{"compound": "Ca2SCl2", "space_group": "#166", "method": "MACE-MPA-0+D3(BJ) (machine-learned potential)", "G_Hill [GPa]": 12.20, "Young's modulus (Voigt–Reuss–Hill average) [GPa]": 31.39, "second-order elastic constant C11 [GPa]": 61.95, "second-order elastic constant C12 [GPa]": 16.62, "second-order elastic constant C13 [GPa]": 12.85, "second-order elastic constant C33 [GPa]": 28.23}
{"compound": "Cs2Ti2Te3Se", "space_group": "#1", "method": "r2SCAN", "G_Hill [GPa]": 5.72, "Young's modulus (Voigt–Reuss–Hill average) [GPa]": 14.89, "largest atomic spin magnetic moment [Bohr magnetons]": 0.903, "CsTiTe2–CsTiSe2 mixing energy (C2/c endmembers as reference) [meV per atom]": 3.586, "ν (Hill average)": 0.302, "polycrystalline longitudinal elastic wave velocity vl [km/s]": 2.208}
{"compound": "Pd8NiPt3", "space_group": "#1", "method": "SevenNet-l3i5 (machine-learned potential)", "G_Hill [GPa]": 51.90, "Young's modulus (Voigt–Reuss–Hill average) [GPa]": 142.1, "maximum zone-centre vibrational frequency of the computational cell [cm^-1]": 190.3, "ν (Hill average)": 0.369, "polycrystalline longitudinal elastic wave velocity vl [km/s]": 4.287, "S-wave velocity of the polycrystalline material [km/s]": 1.953}
{"compound": "Ba2PdTe", "space_group": "Imma", "method": "PET-OMAD-S+D3(BJ) (machine-learned potential)", "G_Hill [GPa]": 14.85, "Young's modulus (Voigt–Reuss–Hill average) [GPa]": 39.34, "maximum zone-centre vibrational frequency of the computational cell [cm^-1]": 141.9, "ν (Hill average)": 0.325, "polycrystalline longitudinal elastic wave velocity vl [km/s]": 3.113, "S-wave velocity of the polycrystalline material [km/s]": 1.587}
{"compound": "Bi3Sb5P6Se2", "space_group": "Cm", "method": "PET-OMat-S (machine-learned potential)", "G_Hill [GPa]": 17.06, "Young's modulus (Voigt–Reuss–Hill average) [GPa]": 44.32, "maximum zone-centre vibrational frequency of the computational cell [cm^-1]": 273.0, "Bi4P3Se–Sb4P3Se mixing energy (Pm endmembers as reference) [meV per atom]": -0.142, "ν (Hill average)": 0.299, "polycrystalline longitudinal elastic wave velocity vl [km/s]": 3.083}
{"compound": "Sr2Zn2HgAl", "space_group": "#187", "method": "PET-MAD-S 1.6 (machine-learned potential)", "G_Hill [GPa]": 17.01, "Young's modulus (Voigt–Reuss–Hill average) [GPa]": 43.91, "second-order elastic constant C11 [GPa]": 74.45, "second-order elastic constant C12 [GPa]": 31.49, "second-order elastic constant C13 [GPa]": 28.54, "second-order elastic constant C33 [GPa]": 30.61}
{"compound": "PtAuGa2", "space_group": "#164", "method": "MACE-MPA-0 (machine-learned potential)", "G_Hill [GPa]": 20.26, "Young's modulus (Voigt–Reuss–Hill average) [GPa]": 56.65, "second-order elastic constant C11 [GPa]": 95.22, "second-order elastic constant C12 [GPa]": 80.45, "second-order elastic constant C13 [GPa]": 75.71, "second-order elastic constant C33 [GPa]": 228.2}
{"compound": "AgSnInSe3", "space_group": "Cmcm", "method": "PET-MAD-S 1.6+D3(BJ) (machine-learned potential)", "G_Hill [GPa]": 19.76, "Young's modulus (Voigt–Reuss–Hill average) [GPa]": 50.78, "ν (Hill average)": 0.285, "polycrystalline longitudinal elastic wave velocity vl [km/s]": 3.180, "S-wave velocity of the polycrystalline material [km/s]": 1.744, "Debye temperature derived from elastic moduli [K]": 199.0}
{"compound": "Hf4GaAsN2", "space_group": "#187", "method": "PET-OMAD-S (machine-learned potential)", "G_Hill [GPa]": 91.50, "Young's modulus (Voigt–Reuss–Hill average) [GPa]": 230.5, "second-order elastic constant C11 [GPa]": 254.1, "second-order elastic constant C12 [GPa]": 92.11, "second-order elastic constant C13 [GPa]": 122.3, "second-order elastic constant C33 [GPa]": 260.8}
{"compound": "Fe6Co", "space_group": "R-3", "method": "MACE-MPA-0 (machine-learned potential)", "G_Hill [GPa]": 100.3, "Young's modulus (Voigt–Reuss–Hill average) [GPa]": 259.9, "second-order elastic constant C11 [GPa]": 362.3, "second-order elastic constant C12 [GPa]": 142.6, "second-order elastic constant C13 [GPa]": 128.6, "second-order elastic constant C33 [GPa]": 388.4}
{"compound": "Y2CuAs2", "space_group": "#194", "method": "PBEsol", "G_Hill [GPa]": 60.15, "Young's modulus (Voigt–Reuss–Hill average) [GPa]": 149.5, "second-order elastic constant C11 [GPa]": 186.4, "second-order elastic constant C12 [GPa]": 67.83, "second-order elastic constant C13 [GPa]": 62.41, "second-order elastic constant C33 [GPa]": 128.3}
{"compound": "ZrMoCr2C2", "space_group": "P4mm", "method": "PET-OMat-S (machine-learned potential)", "G_Hill [GPa]": 122.0, "Young's modulus (Voigt–Reuss–Hill average) [GPa]": 310.2, "second-order elastic constant C11 [GPa]": 379.4, "second-order elastic constant C12 [GPa]": 192.0, "second-order elastic constant C13 [GPa]": 110.5, "second-order elastic constant C33 [GPa]": 445.8}
{"compound": "HgZn4S3Se2", "space_group": "#44", "method": "Stillinger-Weber (force field)", "G_Hill [GPa]": 27.49, "Young's modulus (Voigt–Reuss–Hill average) [GPa]": 73.56, "ν (Hill average)": 0.338, "polycrystalline longitudinal elastic wave velocity vl [km/s]": 4.567, "S-wave velocity of the polycrystalline material [km/s]": 2.259, "Debye temperature derived from elastic moduli [K]": 269.1}
{"compound": "LaInZnTe3", "space_group": "P21/m", "method": "PET-MAD-S 1.6 (machine-learned potential)", "G_Hill [GPa]": 11.82, "Young's modulus (Voigt–Reuss–Hill average) [GPa]": 29.38, "ν (Hill average)": 0.242, "polycrystalline longitudinal elastic wave velocity vl [km/s]": 2.535, "S-wave velocity of the polycrystalline material [km/s]": 1.478, "Debye temperature derived from elastic moduli [K]": 148.0}
{"compound": "ZnCdSnGeAs4", "space_group": "#1", "method": "MACE-MPA-0 (machine-learned potential)", "G_Hill [GPa]": 19.81, "Young's modulus (Voigt–Reuss–Hill average) [GPa]": 53.03, "maximum zone-centre vibrational frequency of the computational cell [cm^-1]": 237.2, "ZnCdGe2As4–ZnCdSn2As4 mixing energy (P1 endmembers as reference) [meV per atom]": 4.053, "ν (Hill average)": 0.338, "polycrystalline longitudinal elastic wave velocity vl [km/s]": 3.924}
{"compound": "FePtPdNi", "space_group": "#119", "method": "PET-OMat-S (machine-learned potential)", "G_Hill [GPa]": 99.78, "Young's modulus (Voigt–Reuss–Hill average) [GPa]": 246.4, "second-order elastic constant C11 [GPa]": 237.6, "second-order elastic constant C12 [GPa]": 103.8, "second-order elastic constant C13 [GPa]": 117.5, "second-order elastic constant C33 [GPa]": 241.7}
{"compound": "Cd3Zn2SeTe4", "space_group": "#119", "method": "MACE-MPA-0 (machine-learned potential)", "G_Hill [GPa]": 15.17, "Young's modulus (Voigt–Reuss–Hill average) [GPa]": 40.45, "second-order elastic constant C11 [GPa]": 64.80, "second-order elastic constant C12 [GPa]": 19.97, "second-order elastic constant C13 [GPa]": 34.76, "second-order elastic constant C33 [GPa]": 55.64}
{"compound": "V7Fe6", "space_group": "#166", "method": "PET-OMat-S (machine-learned potential)", "G_Hill [GPa]": 69.75, "Young's modulus (Voigt–Reuss–Hill average) [GPa]": 183.7, "second-order elastic constant C11 [GPa]": 302.7, "second-order elastic constant C12 [GPa]": 135.7, "second-order elastic constant C13 [GPa]": 110.7, "second-order elastic constant C33 [GPa]": 213.0}
{"compound": "SnGeSi2O8", "space_group": "#6", "method": "PBEsol", "G_Hill [GPa]": 142.6, "Young's modulus (Voigt–Reuss–Hill average) [GPa]": 358.6, "ν (Hill average)": 0.257}
{"compound": "Hf2CSe", "space_group": "R3m", "method": "PET-OMAD-S (machine-learned potential)", "G_Hill [GPa]": 108.4, "Young's modulus (Voigt–Reuss–Hill average) [GPa]": 264.9, "second-order elastic constant C11 [GPa]": 277.2, "second-order elastic constant C12 [GPa]": 78.83, "second-order elastic constant C13 [GPa]": 101.0, "second-order elastic constant C33 [GPa]": 321.4}
{"compound": "HgPb3Te4", "space_group": "#221", "method": "LDA", "G_Hill [GPa]": 23.02, "Young's modulus (Voigt–Reuss–Hill average) [GPa]": 60.45, "maximum zone-centre vibrational frequency of the computational cell [cm^-1]": 110.4, "S-wave velocity of the polycrystalline material [km/s]": 1.607, "Debye temperature derived from elastic moduli [K]": 170.3}
{"compound": "Y2Fe2CSi2", "space_group": "C2/m", "method": "PET-OMat-S (machine-learned potential)", "G_Hill [GPa]": 81.22, "Young's modulus (Voigt–Reuss–Hill average) [GPa]": 200.8, "ν (Hill average)": 0.236, "polycrystalline longitudinal elastic wave velocity vl [km/s]": 6.532, "S-wave velocity of the polycrystalline material [km/s]": 3.838, "Debye temperature derived from elastic moduli [K]": 509.2}
{"compound": "Ag7Zn2Ga2", "space_group": "#44", "method": "PET-OMAD-S (machine-learned potential)", "remark": "doubtful: it relaxed to a cell whose proportions differ from the given one's by over 8%", "G_Hill [GPa]": 18.65, "Young's modulus (Voigt–Reuss–Hill average) [GPa]": 52.62, "ν (Hill average)": 0.410, "polycrystalline longitudinal elastic wave velocity vl [km/s]": 3.593, "S-wave velocity of the polycrystalline material [km/s]": 1.401, "Debye temperature derived from elastic moduli [K]": 186.5}
{"compound": "Sc5Ru4Au", "space_group": "#123", "method": "PET-MAD-S 1.6 (machine-learned potential)", "G_Hill [GPa]": 57.68, "Young's modulus (Voigt–Reuss–Hill average) [GPa]": 149.8, "second-order elastic constant C11 [GPa]": 238.8, "second-order elastic constant C12 [GPa]": 61.82, "second-order elastic constant C13 [GPa]": 71.20, "second-order elastic constant C33 [GPa]": 226.8}
{"compound": "CuAgZnSiSe2Te2", "space_group": "#5", "method": "PET-OMAD-S (machine-learned potential)", "G_Hill [GPa]": 20.33, "Young's modulus (Voigt–Reuss–Hill average) [GPa]": 54.55, "maximum zone-centre vibrational frequency of the computational cell [cm^-1]": 358.6, "Cu2ZnSiSe2Te2–Ag2ZnSiSe2Te2 mixing energy (Fmm2 endmembers as reference) [meV per atom]": 4.178, "ν (Hill average)": 0.341, "polycrystalline longitudinal elastic wave velocity vl [km/s]": 3.856}
{"compound": "Ca3Mg4", "space_group": "#139", "method": "MEAM (force field)", "remark": "doubtful: it relaxed to a cell whose proportions differ from the given one's by over 8%", "G_Hill [GPa]": 15.25, "Young's modulus (Voigt–Reuss–Hill average) [GPa]": 38.95, "second-order elastic constant C11 [GPa]": 41.66, "second-order elastic constant C12 [GPa]": 28.75, "second-order elastic constant C13 [GPa]": 18.88, "second-order elastic constant C33 [GPa]": 45.78}
{"compound": "RbKNaReO4", "space_group": "#82", "method": "MACE-MPA-0 (machine-learned potential)", "G_Hill [GPa]": 16.96, "Young's modulus (Voigt–Reuss–Hill average) [GPa]": 43.73, "second-order elastic constant C11 [GPa]": 76.25, "second-order elastic constant C12 [GPa]": 15.68, "second-order elastic constant C13 [GPa]": 22.41, "second-order elastic constant C33 [GPa]": 44.21}
{"compound": "V5Ru", "space_group": "#65", "method": "PET-OMAD-S (machine-learned potential)", "G_Hill [GPa]": 57.92, "Young's modulus (Voigt–Reuss–Hill average) [GPa]": 158.4, "maximum zone-centre vibrational frequency of the computational cell [cm^-1]": 302.6, "ν (Hill average)": 0.367, "polycrystalline longitudinal elastic wave velocity vl [km/s]": 6.022, "S-wave velocity of the polycrystalline material [km/s]": 2.756}
{"compound": "Hf4NO", "space_group": "#14", "method": "SevenNet-0 (machine-learned potential)", "G_Hill [GPa]": 53.15, "Young's modulus (Voigt–Reuss–Hill average) [GPa]": 142.4, "ν (Hill average)": 0.340, "polycrystalline longitudinal elastic wave velocity vl [km/s]": 4.032, "S-wave velocity of the polycrystalline material [km/s]": 1.987, "Debye temperature derived from elastic moduli [K]": 267.6}
{"compound": "K4Mg4As2BiSb", "space_group": "I4mm", "method": "r2SCAN", "G_Hill [GPa]": 17.47, "Young's modulus (Voigt–Reuss–Hill average) [GPa]": 42.90, "K2Mg2AsBi–K2Mg2AsSb mixing energy (P4mm endmembers as reference) [meV per atom]": 0.394, "ν (Hill average)": 0.228, "polycrystalline longitudinal elastic wave velocity vl [km/s]": 3.809, "S-wave velocity of the polycrystalline material [km/s]": 2.261}
{"compound": "PtIn4Ga", "space_group": "#123", "method": "MACE-MPA-0 (machine-learned potential)", "G_Hill [GPa]": 19.05, "Young's modulus (Voigt–Reuss–Hill average) [GPa]": 50.92, "second-order elastic constant C11 [GPa]": 76.88, "second-order elastic constant C12 [GPa]": 41.31, "second-order elastic constant C13 [GPa]": 38.21, "second-order elastic constant C33 [GPa]": 78.48}
{"compound": "Zr3Ru2Si4", "space_group": "#12", "method": "PET-MAD-S 1.6 (machine-learned potential)", "G_Hill [GPa]": 74.64, "Young's modulus (Voigt–Reuss–Hill average) [GPa]": 193.2, "ν (Hill average)": 0.294, "polycrystalline longitudinal elastic wave velocity vl [km/s]": 6.209, "S-wave velocity of the polycrystalline material [km/s]": 3.355, "Debye temperature derived from elastic moduli [K]": 439.1}